Calculated properties

Within rev-vdW-DF2, rock-salt PbSe [Fm-3m] is found to have an E<sub>f</sub> of -0.57 eV/atom. In the lab, PbSe (Fm-3m) shows a formation enthalpy of -102.9 kJ/mol (298 K).